DFT results

At the r²SCAN level, Mg3HgSe2Te2 (space group Amm2) shows a formation energy of -0.98 eV per atom.
According to GGA-PBEsol, La2Ru2CPb2 (space group C2/m) (at 0.5 GPa) has an average DOS within approximately ±0.2 eV of the Fermi level of 0.577 states/eV per atom.
According to HSE12s, InBSb2 (space group P3m1) has an average DOS within approximately ±0.2 eV of the Fermi level of 0.296 states/eV per atom.
At the HSE level, Sc6ZrTa (space group Pmm2) (remark: doubtful: it includes the strain energy of another functional's geometry) shows a formation energy of 0.05 eV per atom.